We ran r2SCAN+rVV10 on W adatom at a close-packed Cu(100) step (remark: this method missed its lab check on metal adatoms; functionals disagree on its spin; one such structure, met by chance) and found that its adsorption energy of the atom from vacuum, after it has incorporated into or reconstructed the surface is -5.026 eV.